Simulation summary

davidlloydite (Zn3(AsO4)2·4H2O) by r²SCAN+rVV10 => K_0 56 GPa
TlGaO3 [Pnma, No. 62], NM calculation by r²SCAN+U => atomic volume 11.1 Å³/atom
Mg14InBi [P-6m2, No. 187] by r2SCAN meta-GGA => atomic volume 22.9 Å³/atom
BaSrCaMoO6(111) surface [F-43m, No. 216] by r2SCAN meta-GGA (remark: perhaps lowered by a distortion) => γ_surf 1.10 J m⁻²